Computed values

Compound	Space group	Method	Result
cubic VFeNiSi	F-43m	r2SCAN	formation energy -0.35 eV/atom
hexagonal Mg$_{3}$Ga$_{4}$Ge$_{2}$	P-62m	r2SCAN	mean Bader charge (Mg) 1.57 e; mean Bader charge (Ga) -0.36 e; mean Bader charge (Ge) -1.64 e
K4(H3AsO4)(HSO4)2(SO4)	P-1	r²SCAN+SOC	valence spin splitting 0.00 meV; valence spin splitting coefficient α 0.00 eV Å; conduction spin splitting 0.00 meV; conduction spin splitting coefficient α 0.00 eV Å
triclinic C$_{9}$H$_{13}$N$_{4}$NdO$_{9}$	P-1	r²SCAN+rVV10	mean Bader charge (Nd) 2.39 e; mean Bader charge (C) 0.49 e; mean Bader charge (O) -1.28 e; mean Bader charge (N) -0.47 e; mean Bader charge (H) 0.51 e
tetragonal Rh$_{2}$Pt$_{9}$Zn	P4/mmm	r2SCAN	nearest neighbours (Rh–Pt) 2.73 Å; nearest neighbours (Pt–Pt) 2.75 Å; nearest neighbours (Pt–Zn) 2.75 Å
tetragonal MoPt$_{7}$	I4/mmm	r2SCAN	log moment slope with log volume 3.26; hydrostatic bulk modulus 272 GPa
K2Sr2USe6	C2/m	r²SCAN+rVV10	volume 33.1 Å³/atom
monoclinic C$_{14}$H$_{16}$N$_{2}$OS	P2$_{1}$	r²SCAN+SOC	r2SCAN gap with the coupling 2.89 eV